Simulation summary

antipolar Pbca Hf0.5Zr0.5O2 (010) slab in vacuum (6 cation layers), orientation referred to a 10.0 Å × 5.2 Å × 5.1 Å cell, cation planes alternately Hf and Zr, 2 surface O replaced 1:1 with NH per 51 Å² on each face / PBEsol on r2SCAN+rVV10 geometries (remark: not checked against measurements; sensitive to the arrangement of H) / abs(E_vac(top face) − E_vac(bottom face)) 0.13 eV
a free-standing (0001) film of 4 cation layers cut from hexagonal (P-3m1) La2O3, indexed on a 3.9 × 3.9 × 6.1 Å cell, 2×2 cell, with 3 × (O replaced by NH) on each face per 53 Å² cell / r2SCAN+rVV10 (remark: not checked against measurements; sensitive to the arrangement of H) / abs(E_vac(top face) − E_vac(bottom face)) 0.00 eV / ionization potential change ΔI compared with the bare slab (bulk valence band top to vacuum level, both faces averaged) -0.20 eV
P42/mnm bct AlN (100) film, free-standing, 6 cation layers, indices based on a 5.3 × 5.3 × 3.1 Å unit cell, 2×1 supercell, coverage of 2 HF per 33 Å² on each side / LDA on r2SCAN+rVV10 geometries (remark: not checked against measurements; sensitive to the arrangement of H) / abs(E_vac(top face) − E_vac(bottom face)) 0.00 eV
freestanding (100)-oriented cubic fluorite CeO2 (Fm-3m) film 6 cation layers thick, after adsorption of 1 HF per 29 Å² on each of the two surfaces / PBEsol on r2SCAN+rVV10 geometries (remark: not checked against measurements; sensitive to the arrangement of H) / abs(E_vac(top face) − E_vac(bottom face)) 0.00 eV
zb-GaN (F-43m) (110) free-standing film of 10 cation layers, indices based on a 4.5 × 4.5 × 4.5 Å unit cell, 2×2 supercell, coverage of 3 H2O per 57 Å² on each side / r2SCAN+rVV10 (remark: not checked against measurements; sensitive to the arrangement of H) / abs(E_vac(top face) − E_vac(bottom face)) 0.00 eV / ionization potential change ΔI compared with the bare slab (bulk valence band top to vacuum level, both faces averaged) -0.23 eV
isolated slab with 6 metal-atom layers built from bulk non-polar Pbcn HfO2 in the (010) orientation, planes indexed using lattice constants 4.9, 5.7, 5.2 Å, after adsorption of 1 H2O on each face of the 25 Å² cell / LDA on r2SCAN+rVV10 geometries (remark: not checked against measurements; it may have no barrier to the lower form; sensitive to the arrangement of H; only metastable) / abs(E_vac(top face) − E_vac(bottom face)) 0.00 eV
zb-ZnO (F-43m) (110) free-standing film of 10 cation layers, indices based on a 4.5 × 4.5 × 4.5 Å unit cell, 2×2 supercell, coverage of 3 HF per 58 Å² on each side / r2SCAN+rVV10 (remark: not checked against measurements; sensitive to the arrangement of H) / abs(E_vac(top face) − E_vac(bottom face)) 0.01 eV / ionization potential change ΔI compared with the bare slab (bulk valence band top to vacuum level, both faces averaged) 0.29 eV
free-standing (10-10)-cut membrane of corundum-structured Ga2O3 (R-3c) comprising 10 cationic layers, planes indexed using lattice constants 5.0, 5.0, 13.4 Å, after adsorption of 7 H2O on each face of the 67 Å² cell / r2SCAN+rVV10 (remark: not checked against measurements; some molecules are loosely bound and turn easily; sensitive to the arrangement of H) / abs(E_vac(top face) − E_vac(bottom face)) 0.79 eV
vacuum-separated ZrO2 (101) slab containing 8 cation planes and constructed from the tetragonal structure (space group P42/nmc), 4 oxygen per 45 Å² of each face exchanged for 2 fluorine apiece, indices for lattice parameters 3.6, 3.6 and 5.2 Å / LDA on r2SCAN+rVV10 geometries (remark: not checked against measurements; it may have no barrier to the lower form; only metastable) / abs(E_vac(top face) − E_vac(bottom face)) 0.78 eV